crystal & symmetry & case & method & remark & result & measured \\
\hline
trigonal ZnHgSe2 & P3m1, no. 156 & (11-20) surface plane, 8.3 Å film & HSE06 & - & electron affinity χ 4.1 eV & - \\
β-yttrium pyrosilicate & - & (110) surface plane, 10.7 Å film & LDA & - & calculated Eg 4.3 eV & - \\
karrooite (magnesium dititanate) & Cmcm, no. 63 & (001) surface plane, 15.2 Å film & PBE & - & ionization potential (IP) 6.1 eV & - \\
trigonal AlInPAs & P3m1, no. 156 & (11-20) surface plane, 6.1 Å film & PBEsol & - & surface energy γ 0.6 J/m2 & - \\
hexagonal TaTe2 (tantalum ditelluride) & P63/mmc, no. 194 & - & PBE+D3(BJ) & - & lattice parameter along the a axis 3.649 Å; lattice parameter c 26.30 Å; density 9.552 g/cm3; avg. NN distance rNN 2.786 Å; average layer spacing d_avg 6.576 Å & TaTe2 (monoclinic, C2/m): density 9.4 g/cm³ (298 K) \\
orthorhombic Sn8AuNi & C222, no. 21 & - & SevenNet-0 (machine-learned potential) & without LO-TO splitting & highest optical phonon frequency at Γ 149 cm^-1 & - \\
hexagonal MgRbBO3 & P63/mmc, no. 194 & germanium on the boron site, 1 in 6 & r2SCAN & - & total magnetic moment per cell 1 Bohr magnetons; maximum atom-resolved spin moment 0.325 Bohr magnetons & - \\
orthorhombic Zn5S3SeTe & Imm2, no. 44 & - & HSEsol & - & calculated minimum direct band gap 2.068 eV & - \\
tetragonal ZnHg2SeTe2 & I-4m2, no. 119 & phosphorus on the tellurium site, 25% P & PBE & - & lattice parameter along the a axis 4.365 Å; lattice parameter c 19.05 Å; average of the 4 shortest interatomic distances from the doping site 2.433 Å; change in average atomic volume -6.437 % & - \\
tetragonal Al6WNb & P4/mmm, no. 123 & - & r2SCAN & - & atomic volume 15 Å3/atom & - \\
tetragonal Si4C2SnGe & I-4, no. 82 & - & PBEsol & - & transverse elastic wave velocity in the polycrystal 4.316 km/s; Debye temperature (elastic) 567.7 K & - \\
Mo & Im-3m & (110) surface, 6.7 Å film & PBEsol & doubtful: it includes the strain energy of another functional's geometry & surface energy γ 3.3 J/m2 & Mo (Im-3m): mean surface energy 1.96 J/m² (solid at melting point) \\
In3PAsSb & Cm & (010) surface, 8.7 Å film & PBE & - & electron affinity χ 3.9 eV & - \\
rhombohedral Zn2BeMg2S5 & R3m, no. 160 & arsenic on the sulfur site (next to 1 Be and 3 Zn), 1 in 20 & r2SCAN & doubtful: the moment doesn't fit the electron count, so bands are partly filled on this k-mesh & total magnetic moment per cell 0.778 Bohr magnetons; maximum atom-resolved spin moment 0.148 Bohr magnetons & - \\
rhombohedral HgNa4P2 & R-3m, no. 166 & silicon on the phosphorus site, 1 in 8 & r2SCAN & - & ΔE_sub 2.2 eV & - \\
CuPt-type AlInP2 & - & tin on the phosphorus site (next to 3 Al and 1 In), 1 in 14 & optB86b-vdW & doubtful: it includes the strain energy of another functional's geometry & ΔE_sub 2.2 eV & - \\
monoclinic Al2RhRu & Pm, no. 6 & neutral rhodium vacancy (site 1 of 3), 24-atom cell, from the pure elements & PBEsol & doubtful: it includes the strain energy of another functional's geometry & formation enthalpy 2.8 eV & - \\
LaBO3 & Pnma & (010) surface, 10.2 Å film & PBE+D3 & doubtful: it includes the strain energy of another functional's geometry & surface energy γ 1.6 J/m2 & - \\
cubic LiNa3O2 & Pn-3m, no. 224 & - & PBE & - & CBM effective mass 0.38 mₑ & - \\
ZrO2 (zirconium dioxide) & - & (100) film, about 9 Å thick & PBE & - & calculated Eg 2.9 eV & - \\
anti-CdI2-type Ti2O & P-3m1 & (10-11) surface, 11.4 Å film & r2SCAN & - & electron work function 3.5 eV & - \\
trigonal La2O3 (lanthana) & P-3m1, no. 164 & nitrogen on the oxygen site (6-fold site), under -1% of biaxial strain in the (0001) plane, 1 in 18 & PBEsol & - & total magnetic moment per cell 1 Bohr magnetons & - \\
trigonal Zn2CdMgS4 & P3m1, no. 156 & (11-20) surface plane, 9.8 Å film & PBE+D3(BJ) & - & electron affinity χ 3.7 eV & - \\
Mg4Sn3SiN8 & R3m & - & PET-OMAD-S (machine-learned potential) & - & C44 51.05 GPa; frequency of the highest optical mode at Γ in the computed cell 851.8 cm^-1; energy of mixing ΔE_mix (reference states: MgSnN2 and MgSiN2, both in space group R3m) 13.92 meV atom⁻¹; VRH Poisson's ratio 0.289; polycrystalline longitudinal sound velocity 6.742 km/s; transverse elastic wave velocity in the polycrystal 3.672 km/s & - \\
cubic Laves phase SrPd2 & Fd-3m & neutral N interstitial, 24-atom cell, Pd-rich & PET-MAD-S 1.6 (machine-learned potential) & - & formation enthalpy 1.2 eV & - \\
monoclinic RuAs4 & P21/c, no. 14 & (010) surface plane, 10.2 Å film & PBEsol & doubtful: it includes the strain energy of another functional's geometry & surface energy γ 1.4 J/m2 & - \\
HfW2TiO8 & Cmmm & (010) surface, 10.3 Å film & r2SCAN & - & electronic DOS in a window of about ±0.2 eV centered on the Fermi energy 0.476 states/eV per atom & - \\
In4Al2Te3Se3 & - & sheet & HSE06@PBE & - & calculated Eg 2.3 eV & - \\
monoclinic Ti3HfO8 & Cm, no. 8 & niobium on the titanium site (site 1 of 3), 16.7% Nb & HSE06 & doubtful & total magnetic moment per cell 0.001 Bohr magnetons; maximum atom-resolved spin moment 0.001 Bohr magnetons & - \\
tetragonal PbZnPdRu & P4mm, no. 99 & (110) surface plane, 11.4 Å film & PBEsol & - & calculated Eg 0.0 eV & - \\
Cd3ZnS2Te2 & Cmm2 & neutral Cd-on-Te antisite, 32-atom cell, from the pure elements & r2SCAN+D3(BJ)-ATM+SOC & doubtful: it includes the strain energy of another functional's geometry & formation enthalpy 2.3 eV & - \\
Nb4Se3S5 & - & sheet & rSCAN & doubtful: it includes the strain energy of another functional's geometry & alloy formation energy referenced to the corresponding NbS2 and NbSe2 sheets -5.274 meV atom⁻¹ & - \\